First-principles data

Task: estimate the LAK on r2SCAN geometries result for an O atom (neighbours Ga at 1.91 Å (which has 5 O), In at 2.09 Å (4 O), In at 2.13 Å (5 O); 3.06 Å from the defect) at an O vacancy (charge 0; the missing O was bonded to 2 In and 1 Ga; nearest metals In at 1.8 Å, In at 2.3 Å, Ga at 3.0 Å, Ga at 3.1 Å and Ga at 3.3 Å) in amorphous oxide of In and Ga in the atomic ratio 1:1 (remark: such values missed their lab check; a learned potential made the glass; the sign means little, as η is near 1).
Answer: ¹⁷O quadrupolar coupling constant C_Q 3.56 MHz and asymmetry parameter of the nuclear quadrupole interaction 0.97

Task: estimate the r2SCAN ΔSCF on r2SCAN+rVV10 geometries result for a Mo atom (bonded to 2 O and 2 Cl, and to 2 W of the surface) of intact adsorbed MoO2Cl2 on adsorbate-free W (110) facet (θ = 0.88 nm⁻²) (remark: its lab check passed, but had no case like this; partly dissociated, with a bond stretched by over 18%; its calibration, in a metal, may not carry over; at best metastable, as a reacted form is lower; less sure for a transition metal in a compound).
Answer: Mo 3d5/2 binding energy (referenced to the Fermi level, calibrated to one measured line) 228.17 eV

Q: What does r2SCAN on r2SCAN+rVV10 geometries give for one N2 molecule in amorphous SiOCN with 11% H (modelled as Si40O40N18C10H14) (at one cell's lowest site, centred 2.97 Å from the nearest atom of the undisturbed glass, closest contact N to H 2.47 Å) (remark: not checked against measurements; the glass is a bond-switching model; for the intact gas, which may also react with the glass)?
A: The incorporation energy E_inc (free-gas reference, negative means bound) is -0.07 eV.

Q: What does optB88-vdW//r2SCAN+rVV10 give for MoCl5 adsorbed on a full inhibitor layer of 3-hexyne (bound by hexyne → C6H9* + ½ H2; 3.3 per nm²), less one molecule per cell, on bare (110) face of molybdenum (A = 1.54 nm² per cell) (remark: not checked against measurements)?
A: The adsorption energy of the intact molecule, negative when bound is -4.46 eV.

Task: estimate the r2SCAN+rVV10 result for an m-ZrO₂ (111) slab in vacuum (P21/c, 5 cation layers) (NH₃ adsorbed on both faces, 3 per 49 Å² on each) (remark: not checked against measurements).
Answer: average M–NH₃ bond length for surface NH₃ coordinated to 1 cation 2.42 angstrom, mean QTAIM charge of surface NH₃ with 1 nearest-neighbour cation 0.03 e, mean bond length of surface oxygen with 2 cation neighbours 2.06 angstrom, mean net Bader charge of surface O coordinated to 2 metal atoms -1.31 e, mean bond length of surface oxygen with 3 cation neighbours 2.15 angstrom and mean net Bader charge of surface O coordinated to 3 metal atoms -1.33 e

Q: What does dielectric-dependent range-separated hybrid r2SCAN give for Hf substituting for Mo in free-standing monolayer 2H-MoTe₂?
A: The q at EF = E_VBM + Eg/2 is -1 e, the highest stable charge state is 1 e and the stable charge state, min. is -2 e.

Task: estimate the HSE06 result for Ru on C's site in C (space group Fd-3m).
Answer: ZPL position for hole capture by a center of charge -1 4.92 eV, relaxation energy for hole capture in charge state -1 0.35 eV, mean energy of the phonons coupled to hole capture by a centre of charge -1 89 meV, lower bound to the Huang-Rhys S factor for hole capture at a centre in charge state -1 3.9, classical nonradiative hole-trapping barrier (defect charge -1 before capture) 15.03 eV and luminescence band maximum for radiative capture of a hole by the defect with charge -1 4.57 eV

Task: estimate the HSE06 on r2SCAN geometries result for an O atom (bonded to 2 Ga and 2 Zn at 1.84 to 2.10 Å) in amorphous InGaZnO_x (In/Ga/Zn molar ratio 1/1/4) (pristine structure from quench run 3) (remark: such values missed their lab check; a learned potential made the glass).
Answer: ¹⁷O quadrupolar coupling constant C_Q 2.34 MHz

Task: estimate the r2SCAN-D4//ωB97X-D3(BJ) result for the gas-phase dissociation Ge(OH)(OtBu) → Ge(OtBu) + OH (remark: not checked against measurements).
Answer: BDE(0 K) 4.42 eV

Q: What does r²SCAN give for a Zn atom (bonded to 4 O; 3.08 Å from the defect) at an O vacancy holding one H (charge -1; as H on metal; the missing O was bonded to 2 In and 1 Zn; nearest metals In at 1.9 Å, Zn at 2.1 Å, In at 2.2 Å, In at 3.2 Å and Zn at 3.6 Å) in amorphous In-Zn oxide (In:Zn = 1:1) (remark: such values missed their lab check; a learned potential made the glass; the structure isn't a minimum in HSE06; it may ionize in a larger cell; metals trap two of the electrons, and in HSE06 such forms are almost never as stable as charge +1)?
A: The nuclear quadrupole coupling constant C_Q of ⁶⁷Zn is 17.0 MHz and the asymmetry parameter of the nuclear quadrupole interaction is 0.47.

Task: estimate the r2SCAN with semicore states result for an In atom (bonded to 5 O at 2.04 to 2.23 Å) in amorphous InGaZnO4 of low density (4.75 g/cm³) (defect-free, quenched sample 6) (remark: such values missed their lab check, which had only other elements; a learned potential made the glass).
Answer: nuclear quadrupole interaction constant C_Q(¹¹⁵In) -157 MHz

Task: estimate the PBEsol (partly with r2SCAN force constants) + T-matrix and Boltzmann transport result for interstitial O (Oᵢ) in wurtzite aluminum nitride (defects of charge -2 at 1 × 10²⁰ cm⁻³, no scattering by free electrons or holes) (remark: the same calculation in r2SCAN missed its lab check on dopants that give free carriers; the defect's scattering is probably a little low).
Answer: average phonon-defect scattering rate at 2 THz due to force-constant changes only 3.9 ns⁻¹, average phonon-defect scattering rate at 3 THz due to force-constant changes only 31 ns⁻¹, average phonon-defect scattering rate at 4 THz due to force-constant changes only 180 ns⁻¹, average phonon-defect scattering rate at 6 THz due to force-constant changes only 140 ns⁻¹, average phonon-defect scattering rate at 8 THz due to force-constant changes only 150 ns⁻¹ and average phonon-defect scattering rate at 12 THz due to force-constant changes only 120 ns⁻¹

Q: What does CCSD(T)//ωB97X-D3(BJ) give for the gas-phase dissociation Sc(OMe)2 → Sc(OMe) + OCH3 (remark: not checked against measurements; spin-contaminated)?
A: The BDE(0 K) is 4.63 eV.

Q: What does r2SCAN with HSE06 band edges give for a W-for-Hf substitution (WHf) in monoclinic hafnium oxide (space group P2₁/c)?
A: The ZPL position for electron capture by a center of charge +2 is 2.92 eV, the lattice relaxation energy for electron capture by the +2 charge state is 0.81 eV, the average phonon energy for electron capture in charge state +2 is 82 meV, the lower limit on the Huang–Rhys factor for electron capture by a center of charge +2 is 9.8, the classical electron capture barrier for charge state +2 is 1.38 eV and the PL band width W(300 K) for electron capture by the +2 state is 0.63 eV.

Q: What does r²SCAN give for interstitial H in amorphous Ga-Zn oxide (Ga:Zn = 2:1) (charge -1, with H bonded to Ga at 1.59 Å, and 2.54 Å from the nearest O) (remark: a learned potential made the glass; this method's wavenumbers just missed their lab check)?
A: The highest harmonic wavenumber of H is 1831 cm⁻¹ and the net atomic charge of H from Bader analysis is -0.45 e.

Task: estimate the RPBE//PBE0-D3(BJ) result for the gas-phase reaction Al(CH3CH(CH2)CH3)2(N(CH3)2) → AlH(CH3CH(CH2)CH3)(N(CH3)2) + CH3C(CH2)CH3 (remark: the same calculation in ωB97M-V missed its lab check on main-group barriers).
Answer: Eyring activation enthalpy at 298 K (single step) 120.6 kJ/mol

Q: What does harmonic transition-state theory on optB88-vdW//rev-vdW-DF2 give for the dissociation of SiCl₃OC(CH₃)(CHC(CH₃)(O))* into acac* and SiCl₃* on Ru/Si-terminated RuSi(110) (CsCl structure) (acac: acetylacetonate) (remark: the same calculation in rev-vdW-DF2 missed its lab check on barriers; DFT didn't follow the whole path)?
A: The base-10 logarithm of the per-site reverse rate constant in s⁻¹ at 300 °C and unit coverages is -0.2 and the log10 of the reaction probability per incident gas molecule at 300 °C is -2.5.

Q: What does ωB97X-D3(BJ) give for gaseous dmap (name: 1-dimethylamino-2-propoxyl radical)?
A: The Hirshfeld spin per CH₃ unit is 0.03, the Hirshfeld spin density on the CH group is 0.07, the Hirshfeld spin population ρ_spin(O) is 0.69, the Hirshfeld spin density on the CH₂ group is 0.12 and the Hirshfeld spin population ρ_spin(N) is 0.06.

Q: What does r2SCAN+rVV10 give for polar orthorhombic (Pca21) ZrO2 with Sr on 3.12% of the cation sites and compensating vacancies on 1.56% of the O sites ((001) film at +1% biaxial strain, one quasi-random Zr31SrO63 cell, uniform polarization reversal through the tetragonal structure) (remark: not checked against measurements; the tetragonal structure is distorted)?
A: The ferroelectric switching energy barrier is 36.5 meV per formula unit, the end-point energy difference of the switching path (final minus initial) at fixed dopant arrangement is 22.3 meV per formula unit and the ½ΔP on switching, c-axis component is 44.8 μC/cm².

Q: What does LDA give for P42/nmc tetragonal ZrO₂ containing 6.25% silicon on the metal sites (+2% biaxial strain relative to the polar phase's (001) plane, lowest-energy orientation for this phase, one Zr₃₀Si₂O₆₄ SQS cell) (remark: not checked against measurements; the tetragonal cell is distorted, and is tetragonal only on average)?
A: The short lattice constant of the pseudocubic cell is 4.965 angstrom, the intermediate pseudocubic lattice constant is 5.104 angstrom and the largest pseudocubic lattice parameter is 5.342 angstrom.

Q: What does HSE06 give for Li₂PdGa (space group F4̄3m) (crystal structure from r2SCAN)?
A: The ⟨vF⟩ is 11.0 ×10⁵ m/s.

Task: estimate the RPBE-D3//r2SCAN+rVV10 result for MoO2Cl2 adsorbed on fluorinated β-Ga2O3(010), with 2.9 terminal F and 8.7 bridging F per nm² (coverage 0.73 per nm², intact) (remark: not checked against measurements; the surface is metastable, as it has a lower form).
Answer: adsorption energy E_ads (negative = exothermic) -0.97 eV

Task: estimate the PBE0-D3(BJ)//ωB97X-D3(BJ) result for the gas-phase dissociative electron attachment e⁻ + SeH(NHMe) → SeH + NHMe⁻ (remark: not checked against measurements).
Answer: thermochemical onset at 0 K 1.87 eV

Task: estimate the transition-state theory on rev-vdW-DF2//r2SCAN+rVV10 result for bis(ethylcyclopentadienyl)ruthenium adsorbed on a full inhibitor layer of HCOOH (bound by HCOOH + OH* → CHO2* + H2O; 1.4 per nm²), less one molecule per cell, on methylated amorphous SiO₂ with 2.8 Si-CH₃/nm² and 1.4 OH/nm² (model of SiOCH) (A = 1.45 nm² per cell) (remark: not checked against measurements; one patch of a glass that a learned potential made; the slab may have a lower form; with estimated vibrations).
Answer: decadic logarithm of the molecular desorption rate constant in s⁻¹ at 150 °C 12.6

Q: What does LDA give for polar orthorhombic (Pca21) HfO₂ with Gd on 3.12% of the cation sites and Ta on 3.12% of the cation sites (zero stress, single Hf₃₀GdTaO₆₄ SQS, homogeneous polarization switching via the tetragonal phase) (remark: not checked against measurements)?
A: The ferroelectric switching energy barrier is 71.3 meV per formula unit, the end-point energy difference of the switching path (final minus initial) at fixed dopant arrangement is -2.0 meV per formula unit and the ½ΔP on switching, c-axis component is 56.5 μC/cm².

Q: What does B2GP-PLYP-D3(BJ)//ωB97X-D3(BJ) give for dissociative electron ionisation of an isolated GeO(OH) molecule into Ge(OH)⁺, atomic oxygen and 2 outgoing electrons (remark: not checked against measurements)?
A: The thermochemical onset at 0 K is 10.75 eV.

Q: What does ωB97X-D3(BJ) give for gaseous CFI⁺ (doublet, cation of: fluoroiodomethylene)?
A: The zero-point energy is 0.154 eV.

Q: What does HSE06 on r2SCAN geometries give for an O atom (bonded to 2 In and 1 Ga; 3.72 Å from the defect) at interstitial H (charge -1; as a hydroxyl; nearest metals In at 2.6 Å, In at 2.6 Å, In at 2.7 Å, Ga at 2.8 Å and In at 2.8 Å) in amorphous In-Ga-Zn oxide (In:Ga:Zn = 2:2:1) (remark: such values missed their lab check; a learned potential made the glass; it may ionize in a larger cell; metals trap two of the electrons, and in HSE06 such forms are almost never as stable as charge +1)?
A: The ¹⁷O quadrupolar coupling constant C_Q is 4.53 MHz.

Q: What does TASK give for missing O atom with 2 H atoms added, near the boundary of amorphous HfO₂ on amorphous InGa₃Zn₂O₈ (at a depth of 0.1 Å in amorphous HfO₂ from interface 2) (remark: one site in one model; one charge is only metastable; the glass itself may hold the carrier; includes a wider rearrangement of the stack; the same calculation in HSE06 missed its lab check)?
A: The ε(+2/0) − E_VBM, a-InGa₃Zn₂O₈ is 2.80 eV.

Task: estimate the RPBE//rev-vdW-DF2 result for the decomposition of surface-bound Al(C₂H₅)I to surface-bound AlI and C₂H₅ on aluminum-terminated Al₃Ta(110) (remark: this method puts whole depositions too far uphill; the surface itself rearranges).
Answer: reaction energy for separately adsorbed reactants and products 0.53 eV

Q: What does PBEsol give for N occupying an interstitial site at the (011) twin boundary of C54-structured TiSi₂ (0.88 solutes/nm², a < b < c setting) (remark: not checked against measurements)?
A: The minimum E_seg with respect to an equivalent bulk TiSi₂ site (negative if bound) is -0.29 eV.

Q: What does HSE06 give for a Fe-for-Al substitution (FeAl) in α-alumina (total magnetic moment 5 μB for q = 0 and 4 μB for q = -1) (remark: such values missed their lab check)?
A: The E(q = 0, Req of q = -1) − E(q = 0, Req of q = 0) is 1.13 eV, the Huang-Rhys parameter for charge state 0, from the relaxed geometry of charge state -1 is 13, the energy of the effective phonon mode at charge 0, 1D configuration coordinate for the 0/-1 transition is 76 meV, the E(q = -1, Req of q = 0) − E(q = -1, Req of q = -1) is 1.13 eV, the Huang-Rhys parameter for charge state -1, from the relaxed geometry of charge state 0 is 13 and the energy of the effective phonon mode at charge -1, 1D configuration coordinate for the 0/-1 transition is 74 meV.